DFT results

We ran optB88-vdW//rev-vdW-DF2 on H2O adsorbed on the Ir (211) facet (remark: the same calculation in rev-vdW-DF2 missed its lab check on binding energies) and found that its harmonic Gibbs free energy of adsorption at 10 Pa and 200 °C is 0.35 eV, its harmonic Gibbs free energy of adsorption at 10 Pa and 300 °C is 0.55 eV and its harmonic Gibbs free energy of adsorption at 10 Pa and 400 °C is 0.75 eV.
When RuH2(PF3)3 adsorbed on the (100) facet of RuAl with Al as the terminating layer is calculated with r²SCAN+rVV10//rev-vdW-DF2 (remark: the same calculation in rev-vdW-DF2 missed its lab check), the formation energy referenced to solid Ru and gas-phase HF, PH3 and H2 is -8.20 eV.
When the Na + Sc system (two neutral atoms in free space) (unrestricted formalism, lowest electronic state obtained) is calculated with scalar-relativistic ωB97M-V (remark: unlike r2SCAN's), the excess of α over β electrons at an interatomic distance of 0.125 Å is 0.00, the excess of α over β electrons at an interatomic distance of 0.15 Å is 0.00, the excess of α over β electrons at an interatomic distance of 0.2 Å is 2, the excess of α over β electrons at an interatomic distance of 1 Å is 2, the excess of α over β electrons at an interatomic distance of 1.1 Å is 2 and the excess of α over β electrons at an interatomic distance of 1.2 Å is 2.
We ran optB88-vdW//rev-vdW-DF2 on SiH4* + Cl* → SiH3* + HCl* on NiSi(111) (Ni/Si termination) (remark: the same calculation in rev-vdW-DF2 missed its lab check; DFT didn't follow the whole path) and found that its Ea relative to separately adsorbed reactants is 1.46 eV.
We ran LC-ωPBE-D3(BJ)/SMD//B3LYP-D4 on the aqueous Si-Si bond oxidation reaction Si(SiH3)F2-SiH3 + Cl2 (cluster model of silicon) (microsolvated by 3 additional H2O, c(etchant) = 1 mol/L, oxidation in multiple steps) (remark: this method missed its lab check) and found that its free energy of the pre-reaction complex with respect to the isolated reactants at 25 °C is 27.5 kJ/mol, its activation free energy ΔG‡ from the isolated reactants to TS1 at 25 °C (H transfer with formation of the Si-O bond) is 57.2 kJ/mol, its Gibbs energy of the addition intermediate at 25 °C measured from the isolated reactants is 32.4 kJ/mol, its G(TS2) − G(separated reactants) at 25 °C (TS2: Si–Cl formation, Si–Si and Cl–Cl cleavage) is 64.8 kJ/mol and its relative free energy of the product complex (PC) at 25 °C, with the sum of the isolated reactants set to zero is -400.1 kJ/mol.
We ran HSE06 ΔSCF on r²SCAN geometries on a Zn atom (neighbours O at 1.91, 1.94, 1.97 and 1.99 Å; nearest metal Ga at 2.85 Å) in a-In–Ga–Zn–O with cation ratio In:Ga:Zn = 1:2:1 (defect-free, melt-quenched sample 4) (remark: not checked against measurements; a learned potential made the glass) and found that its Zn 2p XPS binding energy shift vs. the mean over Zn atoms in the defect-free film is -0.25 eV.
We ran LC-ωPBE-D3(BJ)/SMD//B3LYP-D4 on the aqueous cleavage of the Si-C bond of Si(OH)3-CH=CH2 (a cluster model of a low-k film, as made or after a plasma) by HF (3 extra explicit H2O, [etchant] = 1 M, associative pathway) (remark: this method missed its lab check; the change with temperature is unreliable) and found that its decadic logarithm of the Eyring–Polanyi rate per bond in s⁻¹ at 80 °C with etchant at 1 mol dm⁻³ is -9.6.
We ran r²SCAN+rVV10 on one NH3 molecule in organosilica glass (SiCOH) with Si:CH3 = 3:2 (model composition Si27C18O45H54) (energetically preferred site in one glass model, centered 1.19 Å from the nearest atom of the unperturbed network, closest approach H–H at 2.44 Å, guest at rest) (remark: the glass is a bond-switching model) and found that its 7th highest harmonic frequency from the guest-only partial Hessian is 290 cm^-1, its 8th highest harmonic frequency from the guest-only partial Hessian is 210 cm^-1, its 9th highest harmonic frequency from the guest-only partial Hessian is 150 cm^-1, its 10th highest harmonic frequency from the guest-only partial Hessian is 100 cm^-1 and its 11th highest harmonic frequency from the guest-only partial Hessian is 90 cm^-1.
We ran rev-vdW-DF2//PBE0-D3(BJ) on the gas-phase reaction Zr(CH3O)(MeCp)2(CH3) → Zr(HCHO)(MeCp)2 + CH4 (remark: not checked against measurements) and found that its enthalpy of reaction at 298 K is 73.9 kJ/mol.
We ran rev-vdW-DF2 on rock-salt HfC (remark: not checked against measurements) and found that its ΔEf is -1.01 eV atom⁻¹. Experiment gives it a formation enthalpy of -209.7 kJ/mol (fcc).
We ran HISS on self-trapped holes (a peroxide at charge +2) in amorphous In-Ga-Zn oxide (In:Ga:Zn = 3:1:2) (on atoms within a few Å of an O site at the top of the valence band, originally bonded to Ga at 1.97 Å, Zn at 1.97 Å, Zn at 2.01 Å, Zn at 2.03 Å, Fermi level at the conduction band minimum, against the perfect film) (remark: a learned potential made the glass; not checked against measurements, and a related check on crystals missed; one site in one model) and found that its charged-state formation energy (q = +2) is 3.49 eV.
We ran r²SCAN with HSE06 band edges on Hf on Si's site in 4H-SiC (P63mc) (on the 2a site with 4 C neighbours at a mean 1.88 Å) and found that its only stable charge state q is 0.00 e.